First-principles data

At the r2SCAN+rVV10 level, F2/α-cristobalite SiO2(101), single-silanol density 4.9 nm⁻² (molecularly adsorbed at 0.61 per nm²) (remark: at best metastable, as a reacted form is lower in r2SCAN+rVV10) shows a nearest nonbonded approach of adsorbate F to surface O of 2.58 Å and a largest change in fluorine-fluorine bond length on adsorption of 0.014 Å.